Calculated properties

[r2SCAN meta-GGA] H4 K2 Pd1 (space group I4/mmm): electron effective mass m* = 0.85 m₀
[r2SCAN meta-GGA] Ga4SiO8 (space group C2/m): electron effective mass m* = 0.33 m₀
[r2SCAN+rVV10] Ca1 Cl6 K1 Rb3 (space group R-3c): electron effective mass m* = 0.46 m₀
[r2SCAN meta-GGA] Cs1 F4 H5 I2 O6 (space group P2_1/c): electron effective mass m* = 1.20 m₀